Computed values

O7 Sc2 V2 (C2/m) by r2SCAN+U => electron mass parallel to the b-axis 1.8 m0, CB effective mass m_e* at 2° from the a* direction 1.8 m0, electron effective mass at 2° from the c axis 3.0 m0
Bi4 Co1 S7 (C2/m) by r2SCAN => electron mass parallel to the b-axis 9.9 m0, electron effective mass at 10° from the c axis 12 m0, CB effective mass m_e* at 10° from the a* direction 24 m0
I1 O8 Rb3 Sr3 (R3̄m) by r2SCAN => m_e* in the ab plane 0.52 m0, electron effective mass m_e* along the c direction 0.57 m0
KCrP2Se3S4 (C2) by r2SCAN+rVV10 => electron mass parallel to the b-axis 1.4 m0, m_e* (5° from [101̄]) 13 m0, m_e* (23° from [101]) 16 m0
NpSnBr5 (P21/m) by r2SCAN+rVV10 => electron mass parallel to the b-axis 14 m0
Br9 Cr2 Cs3 K1 (P3̄m1) by r2SCAN+U+rVV10 => m_e* in the ab plane 0.94 m0, electron effective mass m_e* along the c direction 1.5 m0
TlTmIn2Cl6 (R-3) by r2SCAN+rVV10 => m_e* in the ab plane 1.4 m0, electron effective mass m_e* along the c direction 0.44 m0
Ga1 O6 Rh1 Zn3 (R3m) by r2SCAN => m_e* in the ab plane 0.32 m0, electron effective mass m_e* along the c direction 0.43 m0
silver thioarsenate (Ag₃AsS₄) (I4̄2m) by r2SCAN => m_e* in the ab plane 0.18 m0, electron effective mass m_e* along the c direction 0.19 m0
C₆H₁₈HgMnN₄Sb₂Se₅ (P1̄) by r2SCAN+rVV10 => m_e* (6° from [11̄0]) 0.25 m0, m_e* (14° from [110]) 3.3 m0
Pb1 Pu1 S4 Tl2 (P2/m) by r2SCAN+rVV10 => electron effective mass at 8° from the a axis 8.1 m0, electron mass parallel to the b-axis 22 m0, electron effective mass at 8° from the normal to the ab plane 41 m0
calcium metavanadate (CaV₂O₆) (Pmn2₁) by r2SCAN => effective electron mass in the a direction 0.93 m0, electron effective mass m_e* along the c direction 4.8 m0, electron mass parallel to the b-axis 5.3 m0
Br4 O1 Pb1 V1 (C2) by r2SCAN+U+rVV10 => electron mass parallel to the b-axis 1.4 m0
B2 Bi1 H1 O5 (P3₁) by r2SCAN => m_e* in the ab plane 1.9 m0, electron effective mass m_e* along the c direction 0.92 m0
barium dodecahydro-closo-dodecaborate (BaB₁₂H₁₂) (P31c) by r2SCAN => m_e* in the ab plane 1.1 m0, electron effective mass m_e* along the c direction 0.92 m0
C₁₂H₁₃NO₄ (P1̄) by r2SCAN+rVV10 => electron effective mass at 27° from the a axis 1.4 m0, m_e* (17° from [101̄]) 2.3 m0, m_e* at 4° from the (010) plane normal 12 m0